DFT results

Formula; Space group; Case; Theory; Remark; Result
PtTe; R-3m; Re dopant on a Pt site, 1 in every 14 substituted; r²SCAN+rVV10; -; electronic DOS in a window of about ±0.4 eV centered on the Fermi energy 0.453 states/eV per atom
Li₇NbO₆; R3; neutral Nb interstitial, 28-atom cell, μ_i = μ_i(pure element); DFT-r2SCAN; -; E_form 3.22 eV
CuIrPdTi; F-43m; (110) facet, thickness t = 4.3 Å; rev-vdW-DF2; -; electronic DOS in a window of about ±0.2 eV centered on the Fermi energy 0.618 states/eV per atom
Bi₃S₄Sb₃Te₅; P1; two-dimensional structure, 1L; rVV10; -; harmonic mean of the directional hole effective masses 0.359 m0
wurtz-stannite Cu₂HgS₄Si; -; C dopant on a S site (site 1 of 3), 1 in every 16 substituted; DFT-r2SCAN; -; energy of substitution 3.70 eV
Nb₂Te₃; P2₁/m; -; MS0; doubtful: it includes the strain energy of another functional's geometry; enthalpy of formation -0.46 eV/atom
AlPd₅Zn₂; I4/mmm; (100) facet, thickness t = 8.0 Å; DFT-r2SCAN; doubtful; work function Φ 4.63 eV
GaIn₃La₄Zn₈; Fmm2; -; DFT-PBEsol; -; V/N 21.1 Å3/atom
Ca₂N₂Zn; I4/mmm; (100) facet, thickness t = 3.6 Å; SevenNet-l3i5 (machine-learned potential); -; surface energy per unit area 0.61 J/m2
CaLa₂P; R-3m; (11-20) facet, thickness t = 4.0 Å; DFT-PBEsol; -; surface energy per unit area 0.85 J/m2
Ru2Al3; I4/mmm; (110) surface, 8.7 Å film; DFT (LDA); -; electronic DOS in a window of about ±0.2 eV centered on the Fermi energy 0.517 states/eV per atom
Hf₃Ir₂Mn; P4/mmm; -; DFT-r2SCAN; -; "a 3.256 Å; unit-cell parameter c 9.494 Å"
S₆TaW₂; Cm; -; r²SCAN+rVV10+SOC; doubtful: it includes the strain energy of another functional's geometry; enthalpy of formation -1.07 eV/atom
Nb2FeB2; P4/mbm; -; DFT-PBEsol; -; "a 5.834 Å; unit-cell parameter c 3.258 Å"
Hf₆RhSn₂; P-62m; neutral Hf-on-Sn antisite defect, 27-atom cell, μ_i = μ_i(pure element); DFT-PBEsol; -; E_form 1.52 eV
Al₃As₄Ga₂P; R3m; (11-20) facet, thickness t = 8.0 Å; r²SCAN+rVV10; -; E_vac − E_VBM 5.55 eV
Sr3PdCu; -; (010) film, about 8 Å thick (on the ordered crystal's own axes), with Na for the outermost Sr; DFT-PBEsol; -; electronic DOS in a window of about ±0.2 eV centered on the Fermi energy 0.518 states/eV per atom
AsP₅Sr₃Tl₆; Cm; -; DFT-PBEsol; -; ΔH_mix relative to SrTl₂As₂ (R-3m) and SrTl₂P₂ (R-3m) 1.574 meV/atom
Ag₃Cu₇; P4/mmm; -; EAM (force field); doubtful: it relaxed to a cell whose proportions differ from the given one's by over 8%; V/N 13.9 Å3/atom
MoSi₂Ta₂; P4/mbm; (100) facet, thickness t = 13.1 Å; DFT-HSE06; -; calculated band-gap energy 0.00 eV
HfO₈Ti₂V; Cm; neutral O vacancy (site 8 of 8), 36-atom cell, μ_i = μ_i(pure element); r²SCAN+D3(BJ); doubtful: it includes the strain energy of another functional's geometry; E_form 3.80 eV
Mo₇N₈Ti; P-6m2; Sb dopant on a Mo site (site 3 of 4), Sb doping level: 4.76%; r²SCAN+SOC; -; electronic DOS in a window of about ±0.4 eV centered on the Fermi energy 0.383 states/eV per atom
GeNiTi; P4/nmm; Nb dopant on a Ti site, 1 in every 8 substituted; DFT-r2SCAN; -; "a 3.671 Å; unit-cell parameter c 6.227 Å; average distance from the dopant site to its 9 nearest neighbors 2.701 Å; relative variation of the volume per atom 0.446 %"
Co3Al4; R-3m; (10-11) surface, 6.8 Å film; r²SCAN+rVV10; -; "electronic DOS in a window of about ±0.2 eV centered on the Fermi energy 0.438 states/eV per atom; near-E_F spin polarization -42.55 %; maximum local spin moment 1.402 μ_B"